Calculated properties

With r²SCAN+rVV10, we obtain for C22H24N2O18 [P-1] a mean Bader charge on carbon atoms of 0.65 e, a mean Bader charge on hydrogen atoms of 0.43 e, a mean Bader charge on oxygen atoms of -1.25 e and a mean Bader charge on nitrogen atoms of -1.18 e.

With r²SCAN, we obtain for Pt2As [C2/m] a mean Bader charge on platinum atoms of -0.24 e and a mean Bader charge on arsenic atoms of 0.48 e.

With r²SCAN, we obtain for tetragonal LaOSb [I4/mmm, #139] a mean Bader charge on lanthanum atoms of 1.98 e, a mean Bader charge on antimony atoms of -0.60 e and a mean Bader charge on oxygen atoms of -1.38 e.

Calculations on tetragonal CoSiTb [P4/nmm, #129] with r²SCAN yield a mean Bader charge on terbium atoms of 1.41 e, a mean Bader charge on cobalt atoms of -0.58 e and a mean Bader charge on silicon atoms of -0.83 e.

With r²SCAN, we obtain for Hf3RhIr2Al3 [P-62m] a mean Bader charge on hafnium atoms of 1.70 e, a mean Bader charge on rhodium atoms of -3.41 e, a mean Bader charge on iridium atoms of -3.14 e and a mean Bader charge on aluminum atoms of 1.54 e.

With r²SCAN, we obtain for monoclinic C3La2W2 [P21/c, #14] a mean Bader charge on lanthanum atoms of 1.42 e, a mean Bader charge on tungsten atoms of 1.11 e and a mean Bader charge on carbon atoms of -1.69 e.

With r²SCAN, we obtain for monoclinic CoPTa [P21/m, #11] a mean Bader charge on tantalum atoms of 1.37 e, a mean Bader charge on cobalt atoms of -0.14 e and a mean Bader charge on phosphorus atoms of -1.23 e.

Calculations on monoclinic C11H8AuCl2N [Cc, #9] with r²SCAN+rVV10 yield a mean Bader charge on nitrogen atoms of -1.25 e, a mean Bader charge on hydrogen atoms of 0.09 e, a mean Bader charge on gold atoms of 0.77 e, a mean Bader charge on carbon atoms of 0.07 e and a mean Bader charge on chlorine atoms of -0.51 e.

With r²SCAN+rVV10, we obtain for triclinic C20H36Cl2CuN12O8 [P-1, #2] a mean Bader charge on copper atoms of 1.07 e, a mean Bader charge on carbon atoms of 0.44 e, a mean Bader charge on oxygen atoms of -1.06 e, a mean Bader charge on nitrogen atoms of -1.09 e, a mean Bader charge on hydrogen atoms of 0.14 e and a mean Bader charge on chlorine atoms of 3.30 e.

Calculations on orthorhombic La3PtRu [Pnma, #62] with r²SCAN yield a mean Bader charge on lanthanum atoms of 1.16 e, a mean Bader charge on ruthenium atoms of -1.52 e and a mean Bader charge on platinum atoms of -1.97 e.

Calculations on monoclinic Cs4I7La [C2/m, #12] with r²SCAN+rVV10 yield a mean Bader charge on cesium atoms of 0.83 e, a mean Bader charge on lanthanum atoms of 1.86 e and a mean Bader charge on iodine atoms of -0.74 e.

With r²SCAN, we obtain for rhombohedral Ga15In2Zn2 [R-3m, #166] a mean Bader charge on zinc atoms of 0.05 e, a mean Bader charge on indium atoms of 0.24 e and a mean Bader charge on gallium atoms of -0.04 e.

Calculations on monoclinic Ca2SnZn [P21/m, #11] with r²SCAN yield a mean Bader charge on calcium atoms of 1.35 e, a mean Bader charge on zinc atoms of -0.93 e and a mean Bader charge on tin atoms of -1.78 e.

Calculations on orthorhombic BaF5Rh [P212121, #19] with r²SCAN yield a mean Bader charge on barium atoms of 1.77 e, a mean Bader charge on rhodium atoms of 1.65 e and a mean Bader charge on fluorine atoms of -0.68 e.

Calculations on Sr5Cr2N7 [P-1] with r²SCAN yield a mean Bader charge on strontium atoms of 1.49 e, a mean Bader charge on chromium atoms of 1.66 e and a mean Bader charge on nitrogen atoms of -1.54 e.

With r²SCAN+rVV10, we obtain for rhombohedral Ce2Cl2F2Se [R-3m, #166] a mean Bader charge on cerium atoms of 2.13 e, a mean Bader charge on selenium atoms of -1.22 e, a mean Bader charge on chlorine atoms of -0.71 e and a mean Bader charge on fluorine atoms of -0.81 e.

With r²SCAN, we obtain for Y3Co7Si2 [R-3m] a mean Bader charge on yttrium atoms of 1.56 e, a mean Bader charge on cobalt atoms of -0.63 e and a mean Bader charge on silicon atoms of -0.12 e.

Calculations on orthorhombic Ga3Ir2Sc [Cmcm, #63] with r²SCAN yield a mean Bader charge on scandium atoms of 1.62 e, a mean Bader charge on iridium atoms of -1.31 e and a mean Bader charge on gallium atoms of 0.33 e.

Calculations on tetragonal CsFRb2Te [P4/mmm, #123] with r²SCAN+rVV10 yield a mean Bader charge on cesium atoms of 0.76 e, a mean Bader charge on rubidium atoms of 0.81 e, a mean Bader charge on tellurium atoms of -1.49 e and a mean Bader charge on fluorine atoms of -0.88 e.

Calculations on monoclinic Au5ClRb6 [C2/m, #12] with r²SCAN yield a mean Bader charge on rubidium atoms of 0.81 e, a mean Bader charge on gold atoms of -0.79 e and a mean Bader charge on chlorine atoms of -0.86 e.

With r²SCAN+rVV10, we obtain for triclinic C24H24MnN6O4 [P-1, #2] a mean Bader charge on nitrogen atoms of -0.98 e, a mean Bader charge on hydrogen atoms of 0.06 e, a mean Bader charge on manganese atoms of 1.60 e, a mean Bader charge on carbon atoms of 0.33 e and a mean Bader charge on oxygen atoms of -1.29 e.

With r²SCAN, we obtain for V2Ni3Si [R-3m] a mean Bader charge on vanadium atoms of 1.03 e, a mean Bader charge on nickel atoms of -0.70 e and a mean Bader charge on silicon atoms of 0.02 e.

With r²SCAN+U, we obtain for triclinic Ca3Mn3O24Sr5Ti5 [P1, #1] a mean Bader charge on strontium atoms of 1.62 e, a mean Bader charge on calcium atoms of 1.63 e, a mean Bader charge on manganese atoms of 2.02 e, a mean Bader charge on titanium atoms of 2.37 e and a mean Bader charge on oxygen atoms of -1.29 e.

With r²SCAN+rVV10, we obtain for orthorhombic AlK2NaSb2 [Ibam, #72] a mean Bader charge on potassium atoms of 0.76 e, a mean Bader charge on sodium atoms of 0.78 e, a mean Bader charge on aluminum atoms of 1.60 e and a mean Bader charge on antimony atoms of -1.95 e.

With r²SCAN, we obtain for cubic NiPdSnY [F-43m, #216] a mean Bader charge on yttrium atoms of 1.65 e, a mean Bader charge on nickel atoms of -0.59 e, a mean Bader charge on palladium atoms of -0.94 e and a mean Bader charge on tin atoms of -0.12 e.

With r²SCAN, we obtain for hexagonal Ag2CuIn3La3 [P-62m, #189] a mean Bader charge on lanthanum atoms of 1.39 e, a mean Bader charge on copper atoms of -0.66 e, a mean Bader charge on silver atoms of -1.09 e and a mean Bader charge on indium atoms of -0.44 e.

Calculations on K3Cu2Br7 [I4/mmm] with r²SCAN+U+rVV10 yield a mean Bader charge on potassium atoms of 0.86 e, a mean Bader charge on copper atoms of 0.72 e and a mean Bader charge on bromine atoms of -0.58 e.

Calculations on TiV2Pt9 [P4/mmm] with r²SCAN yield a mean Bader charge on titanium atoms of 1.70 e, a mean Bader charge on vanadium atoms of 1.40 e and a mean Bader charge on platinum atoms of -0.50 e.

With r²SCAN, we obtain for monoclinic Hf5N6Zr [C2/m, #12] a mean Bader charge on hafnium atoms of 2.05 e, a mean Bader charge on zirconium atoms of 1.83 e and a mean Bader charge on nitrogen atoms of -2.02 e.

Calculations on orthorhombic RaCl2·H2O [Pnma, #62] with r²SCAN yield a mean Bader charge on radium atoms of 1.68 e, a mean Bader charge on oxygen atoms of -1.24 e, a mean Bader charge on hydrogen atoms of 0.61 e and a mean Bader charge on chlorine atoms of -0.82 e.

Calculations on tetragonal BiFeO6Sr2 [I4/m, #87] with r²SCAN+U yield a mean Bader charge on strontium atoms of 1.64 e, a mean Bader charge on bismuth atoms of 2.56 e, a mean Bader charge on iron atoms of 1.96 e and a mean Bader charge on oxygen atoms of -1.30 e.

Calculations on tetragonal GdSbZr [I4/mmm, #139] with r²SCAN+rVV10 yield a mean Bader charge on gadolinium atoms of 1.30 e, a mean Bader charge on zirconium atoms of 0.60 e and a mean Bader charge on antimony atoms of -1.89 e.